{"compound": "ScHSSe", "space_group": "Cmc2_1, no. 36", "method": "HSE06+D3(BJ)", "electron effective mass [m_e]": 0.88}
{"compound": "Ga2BPAs2", "space_group": "Imm2, no. 44", "system": "ε_biax = +1% in the (001) plane", "method": "TASK", "electron effective mass [m_e]": 0.29}
{"compound": "Pb5CdSe3S3", "space_group": "P4/mmm", "method": "DFT-r2SCAN", "electron effective mass [m_e]": 0.23}
{"compound": "Al3B2P3As2", "space_group": "R3m, no. 160", "method": "DFT-r2SCAN", "remark": "doubtful", "electron effective mass [m_e]": 0.38}
{"compound": "Mg2HgS2Te", "space_group": "Cm, no. 8", "method": "DFT-PBEsol", "electron effective mass [m_e]": 0.16}
{"compound": "Ga3Al3Sb2PAs3", "space_group": "Cm, no. 8", "system": "[100] axis strained by +3%, remaining dimensions unchanged", "method": "DFT-PBEsol", "electron effective mass [m_e]": 0.07}
{"compound": "In2Al5P6As", "space_group": "R3m", "system": "+1.5% biaxial strain in the (11-20) plane, other dimensions held", "method": "DFT-r2SCAN", "remark": "doubtful", "electron effective mass [m_e]": 0.35}
{"compound": "CaPbAl2O5", "space_group": "Cm, no. 8", "method": "DFT-r2SCAN", "electron effective mass [m_e]": 0.45}